Compound & Symmetry & System & Theory & Remark & Result \\
\hline
Pbcn-phase HfO2 with Ce substituting 6.25% of the cations & - & clamped to the polar phase's (001) plane at +2% biaxial strain, in its own lowest orientation, one quasi-random Hf30Ce2O64 cell & HSE06 on r2SCAN+rVV10 geometries & not checked against measurements & calculated bandgap (counting any defect levels) 3.8 eV \\
the gas-phase dissociation W(PF3)2 → W(PF3) + PF3 & - & - & r2SCAN-D4//ωB97X-D3(BJ) & not checked against measurements; a ground state's spin is unsure & D_0 1.81 eV \\
pair of neutral P and Re atoms in vacuum & - & lowest electronic state found & scalar-relativistic r2SCAN & - & energy gap between the two lowest electronic configurations found at 1.8 Å 0.73 eV; energy gap between the two lowest electronic configurations found at 2 Å 0.26 eV \\
aqueous cleavage of the Si-N bond of Si(NHSiH3)2(OH)-NHSiH3 (a cluster model of silicon nitride) by water (helped by NH4⁺) & - & 3 further explicit waters, etchant at 1 mol/L, associative path & PBE0-D3(BJ)/SMD//B3LYP-D4 & this method missed its lab check; the change with temperature is unreliable; ωB97M-V's Si-N barriers are far below those from measured etch rates & per-bond log10 TST rate (rate in s⁻¹) for 1 M etchant at T = 80 °C -1.9 \\
amorphous InGaZnO_x (In/Ga/Zn molar ratio 1/3/6) & - & O atom (bonded to 3 Ga; 3.19 Å from the defect) at interstitial H (charge -1; as H on metal; nearest metals Ga at 1.6 Å, Zn at 1.9 Å, Ga at 2.5 Å, Zn at 3.2 Å and Zn at 3.5 Å) & LAK on r2SCAN geometries & such values missed their lab check; a learned potential made the glass; usually not the lowest form at this charge & ¹⁷O C_Q 4.95 MHz \\
gas-phase reaction YCl2(SMe) → YCl2 + SMe & - & - & a collision-limit estimate on PBE0-D3(BJ) & not checked against measurements & upper-limit estimate of log10(k∞ / s⁻¹) at T = 200 °C -21.3; upper-limit estimate of log10(k∞ / s⁻¹) at T = 300 °C -14.4; upper-limit estimate of log10(k∞ / s⁻¹) at T = 400 °C -9.5 \\
(Be, Hf)-codoped w-AlN with Be on 8.33% and Hf on 8.33% of cation sites & - & stress-free, one quasi-random Al40Be4Hf4N48 cell & r2SCAN meta-GGA & - & ε11^S (static, ⊥ c) 8.76; εzz (static, z ∥ c) at constant strain 14.42 \\
wet-etch step in which H2SO4 in water breaks the Zr-O bond of the ZrO2 cluster model Zr(OH)3-OZr(OH)3 & - & 3 further explicit waters, etchant at 1 mol/L, its parts already together, an alternative to the lowest path found, a path on which the metal first binds the new group & ωB97M-V/SMD//B3LYP-D4 & this method missed its lab check; the metal has fewer neighbors than in many solids, so may react far more easily than its film; the metal may hold too few waters; ωB97M-V's barriers on metals are below measured ones; forms with a further bridge, which can be much lower, were left out & overall free-energy barrier ΔG‡ (25 °C, largest climb from the reactants or any earlier minimum) 57.0 kJ mol⁻¹ \\
short-circuited W(110)/HfO2(100)/W(110) capacitor with a tetragonal (P42/nmc) film & - & 8 cation planes thick, clamped to the polar phase's lattice, pseudocubic indices, fourfold axis in the plane along the polar phase's long axis, bcc W strained to fit the film, abrupt single-domain model & r2SCAN+rVV10 & not checked against measurements & magnitude of E⊥ in the film 0.1 MV/cm \\
bare Mo(110) slab & - & reaction MoOF4 → MoOF3* + F* at a full inhibitor layer of (dimethylamino)trimethylsilane (bound by SiMe3(NMe2) → SiC5H14N* + ½ H2; 2.0 per nm²), less one molecule per cell,, 1.54 nm² cell & rev-vdW-DF2//r2SCAN+rVV10 & not checked against measurements & reaction energy from the separated reactants to the adsorbed products -4.03 eV \\
C adlayer on the Ru(0001) surface & - & 1.02 nm² cell & rev-vdW-DF2 & - & ΔEf per adsorbate at 13.8 nm^-2 vs. CH4(g) and H2(g), mean 2.42 eV; ΔEf per adsorbate at 15.7 nm^-2 vs. CH4(g) and H2(g), mean 2.65 eV \\
excess Zn atom in non-crystalline CaMgSi2O6 & - & charge +2, mean over cells & DD-PBE0 on r2SCAN geometries & not checked against measurements; a learned potential made the glass & barrier to diffuse 10 Å from its lowest-energy site 1.97 eV \\
single Cu impurity in porous organosilicate glass (SiCOH) with methyl groups numbering two-thirds of the Si atoms & - & Fermi level at mid-gap & r2SCAN+rVV10 on r2SCAN geometries & not checked against measurements; the glass is a bond-switching model & preferred charge state 1 e \\
Si-doped wurtzite Al0.75Sc0.25N with Si on 6.25% of cation sites and charge-compensating vacancies on 2.08% of cation sites & - & (0001) film at +1% biaxial strain, one quasi-random Al32Sc12Si3N48 cell & r2SCAN+rVV10 & not checked against measurements & longitudinal acoustic velocity along c (open circuit) 9.09 km/s \\
third transition state in the aqueous cleavage of the Si-O bond of Si(OH)3-OH by two HF & - & 3 further explicit waters, etchant at 1 mol/L, its parts already together, associative path; at this point: Si-O breaks & B3LYP-D4/C-PCM & - & Si(central)–O(leaving) bond length 2.222 Å; modulus of the imaginary frequency ωi 138 cm-1 \\
adsorbed nickel cluster of 2 atoms on the clean Ta-terminated θ-TaN(0001) surface & - & lowest form found, unreacted with the surface & r2SCAN+rVV10 & this method missed its lab check; the program warned about an electronic state; the slab's magnetism may be an artefact & cluster binding energy per atom vs. separated adatoms on the surface (positive = bound) 0.00 eV; dissociation energy for loss of one atom as an isolated adatom 0.01 eV; energy per metal atom referenced to the bulk phase of the metal -0.12 eV; cluster binding energy per atom with respect to atoms in vacuum (> 0 if bound) 4.97 eV \\
InGaZnO4 (R3m) with Sb on 25% of the Zn sites (3.1×10²¹ cm⁻³) & - & crystal with Ga and Zn in separate layers, periodic array of neutral dopants, at the undoped r2SCAN lattice, site symmetry m & r2SCAN meta-GGA & not checked against measurements & mean nearest-neighbour distance of antimony 2.133 Å; minimum nearest-neighbour distance of Sb 2.072 Å; maximum Sb–ligand bond length 2.159 Å; Sb offset from the regular lattice position 0.32 Å; average first-nearest-neighbor (1NN) distance at the host site prior to substitution 1.987 Å; average linear lattice strain if the cell were allowed to relax 1.391 % \\
α-quartz SiO2 & - & nearest-neighbor F_O–Zr_Si pair, charge +1, C1 symmetry & PBEsol at r2SCAN's lattice & - & F-Si bond distance at the defect site 1.589 Å \\
the gas-phase reaction Ti(NiPr2)(OMe)3 → TiH(OMe)3 + iPrN=CMe2 & - & - & transition-state theory on r2SCAN-D4//PBE0-D3(BJ) & not checked against measurements; the saddle lies below the separated products & base-10 logarithm of the high-pressure limiting rate constant (in s⁻¹) at 200 °C -6.5; base-10 logarithm of the high-pressure limiting rate constant (in s⁻¹) at 300 °C -3.1; base-10 logarithm of the high-pressure limiting rate constant (in s⁻¹) at 400 °C -0.6 \\
YNi4B & No. 191 & - & LAK & not checked against measurements & resistivity–mean free path product for transport along a, constant-λ approximation 24.3 ×10⁻¹⁶ Ω m²; (ρ₀λ)_c, constant mean free path 9.31 ×10⁻¹⁶ Ω m²; (ρ₀λ)_avg, average over transport directions, constant mean free path 15.8 ×10⁻¹⁶ Ω m² \\
InGaZnO4 & No. 10 & v_Zn, with its cations ordered, net spin 0 μB at charge 0 and 1 μB at charge -1, in a metastable form at charge 0 & r2SCAN meta-GGA & one charge is never the lowest (negative U); may be a broken-symmetry spin state; such values missed their lab check & full width at half maximum of the emission band at 0 K for electron capture at charge 0 0.34 eV \\
amorphous InGaZnO_x (In/Ga/Zn molar ratio 1/1/2) & - & O atom (bonded to 2 In, 1 Ga and 1 Zn; 3.99 Å from the defect) at an O vacancy (charge +2; the missing O was bonded to 1 In, 1 Ga and 2 Zn; nearest metals Zn at 2.4 Å, In at 2.4 Å, Zn at 2.6 Å, Ga at 2.8 Å and Ga at 3.6 Å) & r2SCAN meta-GGA & such values missed their lab check; a learned potential made the glass; includes a lasting rearrangement of the glass & ¹⁷O C_Q 2.63 MHz; electric-field-gradient (EFG) asymmetry η 0.72 \\
dissociation of gas-phase HfF4⁺ into HfF3⁺ and F & - & - & ωB97M-V//ωB97X-D3(BJ) & not checked against measurements & energy change on dissociation at 0 K 0.90 eV \\
the aqueous cleavage of the Si-Cl bond of Si(OSiH3)3-Cl (a cluster model of SiO2 with leftover Cl) by water & - & 3 further explicit waters, in pure water, direct path with no adduct & r2SCAN-D4/SMD//B3LYP-D4 & this method missed its lab check & ΔG(separated reactants → reactant complex) at 25 °C 25.1 kJ mol⁻¹; Gibbs free energy of the transition state (Si–O formation, Si–Cl cleavage, 2 H transfers) relative to the separated reactants at 25 °C 48.0 kJ mol⁻¹; relative Gibbs energy of the post-reaction complex (25 °C, separated reactants as zero) -22.7 kJ mol⁻¹ \\